Simulation summary

tetragonal BaH5O3Br [P4/nmm, No. 129], Cl at the O position (Cl_O) (1-fold site), site fraction 1/12 by PBEsol+D3 (remark: doubtful: it includes the strain energy of another functional's geometry) => substitution energy 4.11 eV